DFT results

When unstrained SnSe (orthorhombic, Pnma) is measured, the smallest direct gap is 1.2 eV (300 K).
Task: estimate the r2SCAN result for SnSe (I4/m) (-1.6% biaxial strain in the (001) plane).
Answer: calculated smallest direct gap 1.439 eV

Task: estimate the RPA@r2SCAN result for cubic antiperovskite Ca3SiO.
Answer: formation enthalpy -1.6 eV/atom

Task: estimate the r2SCAN result for trigonal SnSiTe3 (#162).
Answer: D(E) averaged from about 0.2 eV below to about 0.2 eV above E_F 0.382 states/eV per atom

Q: What does r2SCAN give for hexagonal BaZn2Si (#194)?
A: The crystal density is 5.227 g/cm³, the a-axis lattice constant is 4.316 angstrom and the lattice parameter c is 11.66 angstrom.